Simulation summary

At the rev-vdW-DF2 on r2SCAN+rVV10 geometries level, one H2 molecule in silicon-rich hydrogenated amorphous silicon nitride (SiN:H) with 13% H (modelled as Si52N56H16) (at one cell's bottleneck, in a ring of 6 Si and 4 N atoms, centred 1.81 Å from the nearest atom of the undisturbed glass, closest contact H to N 1.81 Å) (remark: not checked against measurements; the glass is a bond-switching model) shows a gas permeation barrier, taken as the maximum insertion energy along the easiest path through the glass with respect to the free gas of 1.41 eV and a diffusion activation energy ED (maximum along the most favourable pathway through the glass, measured from the most stable site) of 1.53 eV.